Compound; Symmetry; System; Functional; Remark; Result
BeMgP4Si2; #82; -; DFT-PBEsol; -; volume 19 Å³ per atom
AgF6Te (001); #225; 8.6 Å thick; TM; doubtful: it includes the strain energy of another functional's geometry; surface energy 0.2 J/m²
FSeTl3 (010); #11; 4.2 Å thick; DFT-r2SCAN; -; surface energy 0.1 J/m²
CaGe6Ru4 (100); #121; 9.7 Å thick; vdW-DF3-opt1; -; work function 4.3 eV